Computed values

crystal & space group & functional & ρ(300 K) [uOhm cm] \\
\hline
SrSnP & P4/nmm, #129 & r2SCAN & 47.0 \\